DFT results

- VS<sub>2</sub> in R-3m, on the lattice of NbS2: LDA (VWN) net magnetization 0.27 Bohr magnetons per atom
- rhombohedral Na₂RuCl₆ in R-3, in the Na₂RuBr₆ lattice: rVV10+SOC net magnetization 0.22 Bohr magnetons per atom
- WFe<sub>2</sub>Ni in I4/mmm: OFR2 net magnetization 0.75 Bohr magnetons per atom
- Co4CuAgAl2 in Cmmm, +4.5% biaxial strain in the (001) plane: DFT-PBEsol net magnetization 0.57 Bohr magnetons per atom
- B2 NiMn in Pm-3m, +1.5% uniaxial strain along [001]: DFT-PBEsol net magnetization 2.15 Bohr magnetons per atom
- EuMn<sub>2</sub>Bi<sub>2</sub> in P-3m1: vdW-DF-cx+U (remark: not the ground state) net magnetization 3.13 Bohr magnetons per atom
- Rh<sub>3</sub>NiAl<sub>2</sub> in P4/mmm: DFT (r2SCAN) net magnetization 0.31 Bohr magnetons per atom
- Co<sub>3</sub>N in P6<sub>3</sub>22: PBEsol+SOC net magnetization 0.62 Bohr magnetons per atom
- NbVF<sub>6</sub> in I4/mmm, +0.5% uniaxial strain along [110]: DFT (r2SCAN) net magnetization 0.00 Bohr magnetons per atom
- Co<sub>5</sub>Ge in P2/m: DFT-PBEsol (remark: doubtful: it relaxed to a cell whose proportions differ from the given one's by over 8%) net magnetization 1.01 Bohr magnetons per atom
- RuNiGe in P4/nmm: hybrid DFT (HSE06) net magnetization 0.61 Bohr magnetons per atom
- Zr3FeO in Pm-3m, on the lattice of Zr3TiO: DFT (LDA) net magnetization 0.46 Bohr magnetons per atom
- Ba<sub>2</sub>SrMn<sub>2</sub>O<sub>8</sub> in R-3m: HISS net magnetization 0.31 Bohr magnetons per atom
- KNdSe2 in R-3m: hybrid DFT (HSE06) net magnetization 0.75 Bohr magnetons per atom
- SmOBr in P4/nmm: hybrid DFT (HSE06) (remark: doubtful: it relaxed to a cell whose proportions differ from the given one's by over 8%) net magnetization 1.67 Bohr magnetons per atom
- CrFe<sub>2</sub>I<sub>6</sub> in C2/m: DFT (r2SCAN) net magnetization 1.30 Bohr magnetons per atom